Calculated properties

formula; case; theory; remark; result
bare, unpassivated (10-10) AlN; "surface Al atom (bonded to 3 N, and to Cl of the adsorbate; level with the adsorbate-free surface's top heavy atom; Al-N 1.79 to 1.92 Å, Al-adsorbate Cl 2.51 Å) beside reacted AlCl3 (split into AlCl2 (on Al and N) and Cl (on Al)), coverage = 1.08/nm2"; r2SCAN ΔSCF on r2SCAN+rVV10 geometries; "its lab check passed, but had no case like this; its calibration, in a metal, may not carry over; other products may be lower"; core-level Al 2p3/2 binding energy (from the vacuum level of the adsorbate-free surface, calibrated to one measured line) 78.27 eV
bare α-Al2O3(0001); "surface Al atom (bonded to 3 O, and to I of the adsorbate; 0.5 Å above the adsorbate-free surface's top heavy atom) beside reacted HfI4 (split into HfI3 (on Al and O) and I (on Al)), coverage 0.73 per nm²"; HSE06 ΔSCF on r2SCAN+rVV10 geometries; "its lab check passed, but had no case like this; its calibration, in a metal, may not carry over; other products may be lower"; core-level Al 2p3/2 binding energy (from the vacuum level of the adsorbate-free surface, calibrated to one measured line) 77.71 eV
bare RuAl(110); "surface Al atom (bonded to 6 Ru and 3 Al, and to Cl of the adsorbate; level with the adsorbate-free surface's top heavy atom) beside reacted ClF3 (split into Cl (on Al and Ru), F (on Al and Ru) and 2 × F (on Al)), coverage 1.00 per nm²"; RPBE ΔSCF on r2SCAN+rVV10 geometries; "its lab check passed, but had no case like this; its calibration, in a metal, may not carry over; other products may be lower"; core-level Al 2p3/2 binding energy (from the Fermi level, calibrated to one measured line) 72.34 eV
bare, unpassivated (110) NiAl; "surface Al atom (bonded to 6 Ni and 2 Al, and to N of the adsorbate; 0.3 Å above the adsorbate-free surface's top heavy atom) beside intact adsorbed NMe3, coverage = 1.08/nm2"; PBEsol ΔSCF on r2SCAN+rVV10 geometries; "its lab check passed, but had no case like this; its calibration, in a metal, may not carry over"; core-level Al 2p3/2 binding energy (from the Fermi level, calibrated to one measured line) 72.76 eV
clean Al(111); "surface Al atom (bonded to 6 Al, and to Cl of the adsorbate; 0.3 Å above the adsorbate-free surface's top heavy atom) beside the adsorbed product of the step MoCl5 → MoCl4* + Cl*, coverage = 0.91/nm2"; r2SCAN ΔSCF on r2SCAN+rVV10 geometries; "its lab check passed, but had no case like this; the product may have lower forms"; "core-level Al 2p3/2 binding energy (from the Fermi level, calibrated to one measured line) 73.00 eV; core-level Al 2p3/2 binding-energy shift (relative to the substrate's own line) 0.35 eV; initial-state part of the Al 2p3/2 shift (relative to the substrate's own line) 0.24 eV; final-state (screening) part of the Al 2p3/2 shift (relative to the substrate's own line) 0.11 eV"
amorphous Si₃N₄ surface with 4.3 NH₂ and 4.3 NH groups per nm²; Al atom (bonded to 3 Cl, and to N of the surface) of intact adsorbed AlCl3, coverage = 0.86/nm2; r2SCAN ΔSCF on r2SCAN+rVV10 geometries; "its lab check passed, but had no case like this; one small patch, and a learned potential made the glass; the surface is metastable, as it has a lower form; its calibration, in a metal, may not carry over"; core-level Al 2p3/2 binding energy (from the vacuum level of the adsorbate-free surface, calibrated to one measured line) 78.80 eV